Q: What does HSE06 ΔSCF on r2SCAN+rVV10 geometries give for a surface Hf atom (bonded to 4 O and 2 F, and to N of the adsorbate; 0.9 Å below the adsorbate-free surface's top heavy atom) beside reacted trisilylamine (split into H6NSi2 (on Hf) and SiH3 (on O)) on (001) facet of monoclinic-phase HfO2, fluorinated to 7.6 bridging F per nm² (areal coverage of 0.95 per square nanometer) (remark: its lab check passed, but had no case like this; one of several forms of this termination; the surface is metastable, as it has a lower form; its calibration, in a metal, may not carry over; other products may be lower; less sure for a transition metal in a compound)?
A: The Hf 4f7/2 binding energy (referenced to the vacuum level of the adsorbate-free surface, calibrated to one measured line) is 22.88 eV.